Simulation summary

Task: estimate the r2SCAN+rVV10 result for the AbA BcB CbC polytype of 3-layer WS2 (anion positions in capital letters, lowest atomic plane first) (remark: not checked against measurements).
Answer: valence band edge Ev at the zone centre relative to the vacuum above the top surface -5.414 eV, layer 1 contribution to the VBM (layers counted from the bottom) 19 %, layer 2 contribution to the VBM (layers counted from the bottom) 59 %, layer 3 contribution to the VBM (layers counted from the bottom) 22 %, CBM at K vs. vacuum (top surface) -4.042 eV and layer 1 contribution to the CBM (layers counted from the bottom) 100 %

Q: What does rev-vdW-DF2 give for a 5-layer MoS2 slab with the stacking sequence AbA-BaB-AcA-CbC-BcB (anion positions in capital letters, lowest atomic plane first) (remark: not checked against measurements)?
A: The vacuum-aligned VBM (upper-side vacuum) is -5.578 eV and the CB edge position vs. top vacuum level is -4.672 eV.

Task: estimate the rev-vdW-DF2 result for a 4-layer stack of BN in Ab Ca Ab Bc stacking (anion positions in capital letters, lowest atomic plane first) (remark: not checked against measurements).
Answer: vacuum-aligned VBM (upper-side vacuum) -5.810 eV and CB edge position vs. top vacuum level -1.577 eV